DFT results

When a MgAlTe2I(101) slab (I-42d, no. 122) is calculated with r2SCAN+rVV10, the specific surface energy is 0.47 J/m^2.

When a Li3Ga6N7(0001) slab (R-3m, no. 166) is calculated with r2SCAN, the specific surface energy is 0.70 J/m^2.

We ran r2SCAN+rVV10 on a dialuminum tritelluride(0001) slab (P-3m1, no. 164) and found that its specific surface energy is 0.11 J/m^2.

We ran LDA on a NaSc7HfTiN10(0001) slab (R3m, no. 160) and found that its specific surface energy is 1.19 J/m^2.

We ran r2SCAN on the (110) surface of PtGe3O8 (C2/c) and found that its specific surface energy is 1.23 J/m^2.

When a Ba3Ti14N21(01-15) slab (R3, no. 146) is calculated with r2SCAN, the specific surface energy is 1.31 J/m^2.

When the (100) surface of Ni13Pd4PtIn6N4 (Pmm2) (no spin) is calculated with r2SCAN, the specific surface energy is 1.34 J/m^2.

We ran r2SCAN on the (100) surface of Cu2HgSnSe3S (Cm) and found that its specific surface energy is 0.39 J/m^2.